Simulation summary

At the r²SCAN level, Hg₂Ag₂SiSeS₄ in C2, monoclinic shows a total magnetic moment per atom of 0.00 μB/atom.
According to r²SCAN+rVV10, BaSr4Te5 in I4/mmm has a crystallographic density D_x of 4.87 g/cm3, a formation energy ΔE_cp relative to the most competing phases of 13 meV per atom and an E_coh per atom of 4.29 eV per atom.
At the HSE level, Zn₁₀LiCs₈AsS₁₆ in P1, triclinic shows a theoretical bandgap energy of 3.06 eV.
At the HSE level, Pb₃Sr₂O₈ in C2/m, monoclinic shows a theoretical minimum direct energy gap of 2.65 eV.
According to r²SCAN+U, the (112̄3) Ti₈O₁₃ surface in R3̄, rhombohedral has a H₂O adsorption energy (ΔE_ads) at a cationic metal or metalloid center of -0.98 eV, a NH₃ adsorption energy (ΔE_ads) at a cationic metal or metalloid center of -1.18 eV and a ΔΔE_ads(H₂O − NH₃) at a metal/metalloid ion site of 0.20 eV.
According to a learned potential, on slabs that it relaxed and DFT didn't, MnKO₂ in Cmcm, orthorhombic has a Wulff-averaged surface energy from slabs optimized by a machine learning interatomic potential without DFT relaxation of 0.38 J m-2, a Wulff area fraction of the main facet family from slabs relaxed with a machine-learning potential but not with DFT of 70 %, a flatness of the Wulff construction from slabs optimized with a machine-learned interatomic potential and not with DFT of 2.36, an elongation of the equilibrium crystal shape from slabs relaxed with a machine-learned potential rather than DFT of 1.96 and a sphericity Ψ of the Wulff construction from slabs optimized with a machine-learned interatomic potential and not with DFT of 0.71.
According to GGA-PBEsol, the (001) Ni₂Ta surface in I4/mmm, tetragonal (spin polarisation off) has a specific surface energy of 2.77 J m-2.
At the HSE level, GdLuAl2O6 in Pmn21 shows a theoretical bandgap energy of 7.41 eV.
According to r²SCAN, Pd₂La₂O₅ in P4₂/m, tetragonal has a theoretical bandgap energy of 1.47 eV.
According to r²SCAN+rVV10, SnCd₄Mg₁₀Te₁₆ in Pma2, orthorhombic has a total magnetic moment per atom of 0.00 μB/atom.
According to r²SCANh, Sn₇Zn₁₆PbO₃₂ in C2/m, monoclinic has an atomic volume of 11.6 Å³ per atom.
According to r²SCAN+rVV10, InNbMoO7 in P21/m has an atomic volume of 13.0 Å³ per atom.